DFT results

diamond-cubic Ge [Fd-3m], Ga on Ge's site next to a vacancy of Ge, at the measured lattice, charge -2, spin 1/2, about Cs symmetry, nucleus: Ge with 4 Ge at 2.45 to 2.52 Å, 2.52 Å from the atom with the most spin, mean of 2 alike by r2SCAN on HSE06 geometries (remark: probably depends on the cell's size; sensitive to the k-mesh; rough, as it's sensitive to the k-mesh; the isotropic part lacks core polarization) -> isotropic ⁷³Ge hyperfine coupling a -19.6 MHz, axial ⁷³Ge hyperfine coupling b (A∥ = a + 2b) -3.24 MHz
α-quartz GeO2, Al-on-Ge substitution next to an O vacancy, charge 0, spin 1/2, about C1 symmetry, nucleus: Ge with 4 O at 1.73 to 1.75 Å, 3.17 Å from the atom with the most spin by r2SCAN on HSE06 geometries (remark: the isotropic part lacks core polarization) -> isotropic ⁷³Ge hyperfine coupling a -26.7 MHz, axial ⁷³Ge hyperfine coupling b (A∥ = a + 2b) -1.11 MHz